Computed values

Ba<sub>4</sub>Bi<sub>2</sub>O (I4/mmm); r2SCAN+rVV10; density ρ: 6.33 g/cm^3; formation energy ΔE<sub>cp</sub> relative to the most competing phases: -56 meV atom⁻¹; cohesive energy per atom: 4.13 eV/atom
fluorite-type PtSn<sub>2</sub> (Fm-3m); r2SCAN+rVV10; density ρ: 10.70 g/cm^3; cohesive energy per atom: 4.81 eV/atom; electronic density of states at the Fermi level N(E<sub>F</sub>): 0.298 per eV per atom
ZrTi3C2 (P-3m1); revTPSS; density ρ: 5.08 g/cm^3; electronic density of states at the Fermi level N(E<sub>F</sub>): 0.67 per eV per atom
O<sub>2</sub>RbTl (R-3m); r2SCAN; density ρ: 7.94 g/cm^3; formation energy ΔE<sub>cp</sub> relative to the most competing phases: -65 meV atom⁻¹; cohesive energy per atom: 3.25 eV/atom
ordered BeTe<sub>0.5</sub>Se<sub>0.5</sub> (P-4m2); r2SCAN; density ρ: 4.69 g/cm^3; formation energy ΔE<sub>cp</sub> relative to the most competing phases: 42 meV atom⁻¹; cohesive energy per atom: 3.76 eV/atom
CoGe<sub>4</sub>Mn<sub>4</sub>Ni<sub>3</sub> (Pm); r2SCAN; density ρ: 7.76 g/cm^3; formation energy ΔE<sub>cp</sub> relative to the most competing phases: 25 meV atom⁻¹; cohesive energy per atom: 4.21 eV/atom; electronic density of states at the Fermi level N(E<sub>F</sub>): 0.39 per eV per atom
Fe<sub>3</sub>In<sub>3</sub>Sn<sub>4</sub> (Im-3m); r2SCAN; density ρ: 7.84 g/cm^3; formation energy ΔE<sub>cp</sub> relative to the most competing phases: 152 meV atom⁻¹; cohesive energy per atom: 3.27 eV/atom; electronic density of states at the Fermi level N(E<sub>F</sub>): 0.39 per eV per atom
AlPd<sub>2</sub>Y (Fm-3m); r2SCAN; density ρ: 7.59 g/cm^3; formation energy ΔE<sub>cp</sub> relative to the most competing phases: 98 meV atom⁻¹; electronic density of states at the Fermi level N(E<sub>F</sub>): 0.48 per eV per atom
LaScGe (I4/mmm); r2SCAN; density ρ: 5.45 g/cm^3; formation energy ΔE<sub>cp</sub> relative to the most competing phases: -33 meV atom⁻¹; electronic density of states at the Fermi level N(E<sub>F</sub>): 0.51 per eV per atom
Rb2LiAlF6 (Fm-3m); r2SCAN; density ρ: 4.02 g/cm^3; formation energy ΔE<sub>cp</sub> relative to the most competing phases: 20 meV atom⁻¹; cohesive energy per atom: 4.64 eV/atom
FeMg<sub>3</sub>O<sub>4</sub> (I4/mcm); r2SCAN+U; density ρ: 4.18 g/cm^3
antiperovskite Mg<sub>3</sub>NP; r2SCAN; density ρ: 2.74 g/cm^3; cohesive energy per atom: 3.54 eV/atom
Al2SiO5 (Pnnm); r2SCAN; density ρ: 3.15 g/cm^3; formation energy ΔE<sub>cp</sub> relative to the most competing phases: -4 meV atom⁻¹; cohesive energy per atom: 6.46 eV/atom [experiment: density 3.2 g/cm³ (andalusite)]
B<sub>2</sub>LuO<sub>6</sub>Sc (R-3); r2SCAN; density ρ: 5.28 g/cm^3; formation energy ΔE<sub>cp</sub> relative to the most competing phases: 4 meV atom⁻¹; cohesive energy per atom: 7.08 eV/atom
Ag2HgGeSe4 (I-42m); r2SCAN+rVV10; density ρ: 6.40 g/cm^3; formation energy ΔE<sub>cp</sub> relative to the most competing phases: 23 meV atom⁻¹; cohesive energy per atom: 2.96 eV/atom
Ba4Bi2O9 (P-1); r2SCAN; density ρ: 7.02 g/cm^3; formation energy ΔE<sub>cp</sub> relative to the most competing phases: -12 meV atom⁻¹; cohesive energy per atom: 4.70 eV/atom
GaS<sub>2</sub>Y<sub>4</sub> (Cmcm); r2SCAN; density ρ: 4.82 g/cm^3; formation energy ΔE<sub>cp</sub> relative to the most competing phases: 2 meV atom⁻¹; cohesive energy per atom: 5.15 eV/atom; electronic density of states at the Fermi level N(E<sub>F</sub>): 0.59 per eV per atom
Cr<sub>3</sub>RbS<sub>5</sub> (C2/m); r2SCAN; density ρ: 3.78 g/cm^3; formation energy ΔE<sub>cp</sub> relative to the most competing phases: -14 meV atom⁻¹; cohesive energy per atom: 4.07 eV/atom
InScSe<sub>2</sub> (R-3m); r2SCAN+rVV10; density ρ: 5.27 g/cm^3; formation energy ΔE<sub>cp</sub> relative to the most competing phases: 36 meV atom⁻¹; cohesive energy per atom: 4.43 eV/atom
AgAlO2 (P63/mmc); r2SCAN; density ρ: 6.30 g/cm^3; formation energy ΔE<sub>cp</sub> relative to the most competing phases: -59 meV atom⁻¹; cohesive energy per atom: 5.21 eV/atom
ordered ZnTe<sub>0.875</sub>S<sub>0.125</sub> (P-42m); r2SCAN+rVV10; density ρ: 5.59 g/cm^3; formation energy ΔE<sub>cp</sub> relative to the most competing phases: 21 meV atom⁻¹; cohesive energy per atom: 2.70 eV/atom
CsLi2(OH)3 (P21/m); r2SCAN; density ρ: 3.22 g/cm^3; formation energy ΔE<sub>cp</sub> relative to the most competing phases: -21 meV atom⁻¹; cohesive energy per atom: 3.74 eV/atom
AlAsGa<sub>2</sub>S<sub>3</sub> (Cm); r2SCAN+rVV10; density ρ: 3.62 g/cm^3; formation energy ΔE<sub>cp</sub> relative to the most competing phases: 64 meV atom⁻¹; cohesive energy per atom: 3.96 eV/atom
Ag2CdBr4 (Cmmm); r2SCAN+rVV10; density ρ: 5.80 g/cm^3; formation energy ΔE<sub>cp</sub> relative to the most competing phases: 5 meV atom⁻¹; cohesive energy per atom: 2.64 eV/atom
cubic O<sub>3</sub>SrTi (Pm-3m); r2SCAN; density ρ: 5.10 g/cm^3; formation energy ΔE<sub>cp</sub> relative to the most competing phases: -46 meV atom⁻¹ [experiment: density 5.13 g/cm³ (isometric, single crystal)]
Ca<sub>3</sub>Ge<sub>3</sub>Zn<sub>2</sub> (Cmcm); r2SCAN; density ρ: 4.34 g/cm^3; formation energy ΔE<sub>cp</sub> relative to the most competing phases: 77 meV atom⁻¹; cohesive energy per atom: 3.19 eV/atom; electronic density of states at the Fermi level N(E<sub>F</sub>): 0.25 per eV per atom
HfTe<sub>5</sub> (Cmcm); vdW-DF3-opt2; density ρ: 6.84 g/cm^3; formation energy ΔE<sub>cp</sub> relative to the most competing phases: -1 meV atom⁻¹; electronic density of states at the Fermi level N(E<sub>F</sub>): 0.08 per eV per atom [experiment: density 6.858 g/cm³ (X-ray lattice constants)]
Mn<sub>11</sub>O<sub>16</sub>Zn (C222); r2SCAN+U; density ρ: 4.90 g/cm^3; formation energy ΔE<sub>cp</sub> relative to the most competing phases: 0 meV atom⁻¹
Au<sub>2</sub>Bi<sub>3</sub> (P6<sub>3</sub>/mmc); r2SCAN; density ρ: 12.34 g/cm^3; formation energy ΔE<sub>cp</sub> relative to the most competing phases: 28 meV atom⁻¹; cohesive energy per atom: 2.72 eV/atom; electronic density of states at the Fermi level N(E<sub>F</sub>): 0.37 per eV per atom
AlGaTi (I4<sub>1</sub>/amd); r2SCAN; density ρ: 5.14 g/cm^3; formation energy ΔE<sub>cp</sub> relative to the most competing phases: -4 meV atom⁻¹; cohesive energy per atom: 4.19 eV/atom; electronic density of states at the Fermi level N(E<sub>F</sub>): 0.33 per eV per atom
AuEu<sub>2</sub>Ge<sub>4</sub>Pd<sub>3</sub> (P-4m2); r2SCAN; density ρ: 9.44 g/cm^3; cohesive energy per atom: 4.27 eV/atom; electronic density of states at the Fermi level N(E<sub>F</sub>): 0.647 per eV per atom
B<sub>2</sub>K<sub>2</sub>O<sub>6</sub>Zr (R-3m); r2SCAN; density ρ: 3.37 g/cm^3; formation energy ΔE<sub>cp</sub> relative to the most competing phases: -33 meV atom⁻¹; cohesive energy per atom: 6.19 eV/atom